First-principles data

| Formula | Space group | System | Functional | Net spin on all the Ga atoms [electrons] | Net spin on all the O atoms [electrons] | Net spin on all the Ta atoms [electrons] | Net spin on all the Zr atoms [electrons] |
|---|---|---|---|---|---|---|---|
| monoclinic ZrO2 | P21/c | Ta-for-Zr substitution complexed with a Ga-for-Zr substitution, charge -1, spin 1/2, about C1 symmetry | PBEsol on HSE06 geometries | 0.00 | 0.28 | 0.45 | 0.27 |